{"formula": "reaction MoH2Cp2* + H* → MoHCp2* + H2* on Si-terminated Mo5Si3(110)", "xc": "rev-vdW-DF2", "remark": "this method missed its lab check; a lower path, on which other bonds change too, may exist", "activation energy Ea (reference: reactants adsorbed separately) [eV]": 1.69}
{"formula": "MoI4* + H* → MoI3* + HI* on Si-terminated tetragonal MoSi2(112) at a precoverage of 7.3 H/nm²", "case": "supercell area of 1.24 nm²", "xc": "optB88-vdW//rev-vdW-DF2", "remark": "the same calculation in rev-vdW-DF2 missed its lab check on clean surfaces' barriers; the surface itself rearranges; the layer rearranges into a higher form than its reference, and a lower one may exist; it may split as it lands; only an estimate, as no saddle converged", "activation energy Ea (reference: reactants adsorbed separately) [eV]": 1.91}
{"formula": "adsorbed TaBr5 reacting with adsorbed H to give adsorbed TaBr4 plus adsorbed HBr on the Si-terminated (10-12) surface of TaSi2 precovered with 13.8 H per nm²", "case": "supercell area of 1.53 nm²", "xc": "optB88-vdW//rev-vdW-DF2", "remark": "the same calculation in rev-vdW-DF2 missed its lab check on clean surfaces' barriers; it may split as it lands; the surface itself rearranges; the barrier may be too high, as the path starts above the reactants' lowest state; the layer rearranges into a higher form than its reference, and a lower one may exist", "activation energy Ea (reference: reactants adsorbed separately) [eV]": 1.55}
{"formula": "the reaction MoH2Cp2* + O* → MoH2(cyclo[CCHCHCHCH])(Cp)* + OH* on Mo(110) precovered with 6.8 O per nm²", "case": "1.75 nm² cell", "xc": "RPBE//rev-vdW-DF2", "remark": "an adsorbate's ring lies on the surface, and has nearly left its metal", "activation energy Ea (reference: reactants adsorbed separately) [eV]": 1.60}
{"formula": "the reaction W(C6H6)* + O* → W(cyclo[CCHCHCHCHCH])* + OH* on W(110)", "xc": "optB88-vdW//rev-vdW-DF2", "remark": "the same calculation in rev-vdW-DF2 missed its lab check; an adsorbate's ring lies on the surface, and has nearly left its metal; the barrier may be far too high, as the path may not begin at the reactant's lowest pose", "activation energy Ea (reference: reactants adsorbed separately) [eV]": 1.89}
{"formula": "elementary step H2O(ads) + F(ads) → HF(ads) + OH(ads) on η2-CuAl(001) (Al/Cu termination, axes b < c < a)", "xc": "rev-vdW-DF2", "remark": "this method missed its lab check; a lower minimum lies just before the saddle", "activation energy Ea (reference: reactants adsorbed separately) [eV]": 1.11}
{"formula": "reaction ScBr3* + Si* → ScBr2* + SiBr* on Sc/Si-terminated ScSi(010) (axes c < a < b)", "xc": "optB88-vdW//rev-vdW-DF2", "remark": "the same calculation in rev-vdW-DF2 missed its lab check", "activation energy Ea (reference: reactants adsorbed separately) [eV]": 1.71}
{"formula": "reaction Al(CH3)2* + ZrI4* → Al(CH3)2I* + ZrI3* on Al-terminated D023-ZrAl3(110)", "xc": "r2SCAN+rVV10//rev-vdW-DF2", "remark": "the same calculation in rev-vdW-DF2 missed its lab check; close to its periodic image, so may depend on the cell's size; only an estimate, as no saddle converged", "activation energy Ea (reference: reactants adsorbed separately) [eV]": 0.60}
{"formula": "reaction between surface-bound RuF5 and Al that leaves RuF4 and AlF adsorbed on a RuAl(110) surface terminated by both aluminum and ruthenium", "xc": "optB88-vdW//rev-vdW-DF2", "remark": "the same calculation in rev-vdW-DF2 missed its lab check; the top lies below the separated reactants or products", "activation energy Ea (reference: reactants adsorbed separately) [eV]": -0.05}
{"formula": "adsorbed Si3H8 reacting with adsorbed F to give adsorbed SiH3SiH2SiH2 plus adsorbed HF on the Si-terminated (110) surface of Mo3Si precovered with 14.8 F per nm²", "case": "supercell area of 1.35 nm²", "xc": "r2SCAN+rVV10//rev-vdW-DF2", "remark": "the same calculation in rev-vdW-DF2 missed its lab check on clean surfaces' barriers; the surface itself rearranges; the layer rearranges into a lower form than its reference; it may split as it lands; the layer has a lower arrangement that the search missed; the barrier may be too high, as the path starts above the reactants' lowest state; the layer rearranges into a higher form than its reference, and a lower one may exist; may include a further rebuilding of the surface", "activation energy Ea (reference: reactants adsorbed separately) [eV]": 2.29}
{"formula": "reaction ZrCpCl3* + Si* → ZrCpCl2* + SiCl* on Si-terminated ZrSi2(021) (axes c < a < b)", "xc": "rev-vdW-DF2", "remark": "this method missed its lab check", "activation energy Ea (reference: reactants adsorbed separately) [eV]": 0.54}
{"formula": "the reaction TiCpCl3* + H* → TiCl3* + CpH* on Si/Ti-terminated Ti5Si3(0001)", "xc": "optB88-vdW//rev-vdW-DF2", "remark": "the same calculation in rev-vdW-DF2 missed its lab check; the program warned about an electronic state; a much lower path may exist; DFT didn't follow the whole path", "activation energy Ea (reference: reactants adsorbed separately) [eV]": 2.63}